- rhombohedral AuGeP (space group R3m): DFT (r2SCAN) volume 19 Å³/atom
- orthorhombic GaAlB$_{2}$As$_{4}$ (space group Amm2): rSCAN hole mass (harmonic mean over directions) 0.199 m_e
- cubic Ba2IrZnO6 (space group No. 225), ε_biax = +2% in the (001) plane: PET-OMat-S (machine-learned potential) (remark: not the ground state; without LO-TO splitting) top optical phonon 696 cm-1
- rhombohedral PbBi$_{2}$SnO$_{6}$ (space group R3): DFT (LDA) lowest optical phonon at the zone centre (negative if imaginary) 81.16 cm⁻¹
- Ir5RhSi4 (space group C2/m): hybrid DFT (HSE06) lowest optical phonon at the zone centre (negative if imaginary) 84.45 cm⁻¹
- orthorhombic TiGeSi$_{2}$O$_{8}$ (space group Immm), (001) biaxial strain, ε = -1.6%: optB88-vdW energy relative to the unstrained cell 11.09 meV/atom, mean in-plane stress, positive in tension -12.56 GPa
- trigonal Ti$_{6}$O (space group P$\bar{3}$1m), (11$\bar{2}$0) biaxial strain, ε = +1%: GFN1-xTB (tight binding) (remark: without LO-TO splitting) top optical phonon 310 cm-1
- CsCl-type H$_{4}$NF, under +3% shear between [110] and [001]: DFT-PBEsol lowest optical phonon at the zone centre (negative if imaginary) 225.1 cm⁻¹
- Hg3SSe2 (space group Cmc21): Stillinger-Weber (force field) volume 27 Å³/atom
- orthorhombic CaZn (space group Cmcm): DFT (r2SCAN) (remark: without LO-TO splitting) top optical phonon 185 cm-1
- LaLi5F8 (space group I-4m2): hybrid DFT (HSE06) volume 11 Å³/atom
- Ag3Al (space group Cmmm): PET-MAD-S 1.6 (machine-learned potential) energy of formation 0.0 eV/atom
- orthorhombic GeCu$_{2}$O$_{4}$ (space group Fddd), (110) biaxial strain, ε = -1%: hybrid DFT (HSE06) lattice constant a 5.554 Å, lattice constant c 9.817 Å, density 5.785 g/cm³, mean distance to the nearest neighbour 1.811 Å, shortest distance from Cu to its first shell of neighbours 1.928 Å, longest distance from Cu to its first shell of neighbours 1.947 Å
- trigonal Sr$_{3}$Ti$_{2}$HfO$_{9}$ (space group P$\bar{3}$m1): hybrid DFT (HSE06) density 6.030 g/cm³, mean distance to the nearest neighbour 2.114 Å, lattice constant a 5.607 Å, lattice constant c 6.888 Å, mean distance from the Hf site to its 6 nearest neighbours 2.052 Å
- LaSc3 (space group P-6m2): hybrid DFT (HSE06) calculated band gap 0.0 eV
- tetragonal CaMg$_{3}$La$_{2}$ (space group P4/mmm), lattice parameters set to SrMg$_{3}$La$_{2}$ values: DFT-PBEsol phonon-limited resistivity at 300 K 66 μΩ cm